Calculated properties

CoSi (space group P213), free-standing 0.66 nm thick (100) film, 12 atomic layers, both faces Co/Si-terminated and cut 0.87 Å above the next Co/Si layer, with 5.2 O atoms/nm² adsorbed in an ordered layer on the top face, 300 K, current along the less conductive in-plane <100> axis | r²SCAN (remark: not checked against measurements; magnetic here, unlike the bulk, perhaps spuriously; for the clean film: functionals differ widely on its moments) | fraction of the adsorbate-free film's ballistic conductance along the same lattice direction: 0.558
Rh (space group Fm-3m, cubic), freestanding 1.76 nm (111) film, slab of 8 atomic layers, ordered H adlayer (8 atoms/nm²) on the top surface, 300 K, transport along [1-21] | PBEsol on rescaled r2SCAN geometries (remark: not checked against measurements; functionals differ widely on its moments; for the clean film: the relaxation wasn't fully converged) | fraction of the adsorbate-free film's ballistic conductance along the same lattice direction: 0.971
AlNi (space group Pm-3m, cubic), freestanding 0.72 nm (100) film, 5 atomic layers thick, Al-terminated top and bottom, top side covered with 6.1 ordered F adatoms per nm², current in the [011] direction at 300 K | r²SCAN (remark: not checked against measurements; for the clean film: a slightly lower magnetic state may exist) | fraction of the adsorbate-free film's ballistic conductance along the same lattice direction: 0.658
NiSi (space group Pnma), free-standing 0.84 nm thick (001) film, 12 atomic layers, both faces Si-terminated and cut 0.59 Å above the next Ni layer, with 5.9 N atoms/nm² adsorbed in an ordered layer on the top face, 300 K, current along [010] | RPBE on rescaled r2SCAN geometries (remark: not checked against measurements; for the clean film: a slightly lower magnetic state may exist) | fraction of the adsorbate-free film's ballistic conductance along the same lattice direction: 0.997
Ir (space group Fm-3m), free-standing 0.68 nm thick (110) film, 5 atomic layers, with 9.5 N atoms/nm² adsorbed in an ordered layer on the top face, 300 K, current along [001] | PBEsol on rescaled r2SCAN geometries (remark: not checked against measurements; for the clean film: functionals differ widely on its moments) | fraction of the adsorbate-free film's ballistic conductance along the same lattice direction: 0.694
Mo (space group Im-3m, cubic), freestanding 1.1 nm (100) film, slab of 7 atomic layers, ordered Cl adlayer (10.1 atoms/nm²) on the top surface, 300 K, transport along [011] | r²SCAN (remark: not checked against measurements; its moments are unsure; the adsorbed atoms are so close that they probably repel and overlap; a lower magnetic state may have been missed; for the clean film: magnetic here, unlike the bulk, perhaps spuriously; for the clean film: functionals differ widely on its moments) | fraction of the adsorbate-free film's ballistic conductance along the same lattice direction: 0.904
Si2Ti (space group Fddd, orthorhombic), freestanding 1.07 nm (001) film, a < b < c setting, 5 atomic layers thick, ordered O adlayer on the top surface at 5.1 atoms/nm², T = 300 K, transport along [100] | RPBE on rescaled r2SCAN geometries (remark: not checked against measurements; for the clean film: functionals differ widely on its moments) | fraction of the adsorbate-free film's ballistic conductance along the same lattice direction: 0.974
TaN (space group P-6m2), free-standing 0.72 nm thick (0001) film, 5 atomic layers, both faces Ta-terminated, with 6.7 O atoms/nm² adsorbed in an ordered layer on the top face, 300 K, current along [1-100] | RPBE on rescaled r2SCAN geometries (remark: not checked against measurements; a slightly lower magnetic state may exist; for the clean film: functionals differ widely on its moments) | fraction of the adsorbate-free film's ballistic conductance along the same lattice direction: 0.896
AsNb (space group I4_1md, tetragonal), freestanding 1.18 nm (001) film, 8 atomic layers thick, inequivalent surfaces, Nb-terminated top covered by an ordered chlorine overlayer at 8.3 atoms nm⁻², T = 300 K, current ∥ the more conductive in-plane ⟨100⟩ axis | r²SCAN (remark: not checked against measurements; for the clean film: magnetic here, unlike the bulk, perhaps spuriously) | fraction of the adsorbate-free film's ballistic conductance along the same lattice direction: 1.63
MoSi2 (space group I4/mmm, tetragonal), freestanding 0.78 nm (001) film, conduction along [010] at 300 K, slab of 6 atomic layers cleaved to leave Si 1.29 Å above the underlying Mo plane on each face, ordered array of 9.7 F adatoms per nm² on the upper face | RPBE on rescaled r2SCAN geometries (remark: not checked against measurements; for the clean film: very sensitive to the Fermi level) | fraction of the adsorbate-free film's ballistic conductance along the same lattice direction: 1.67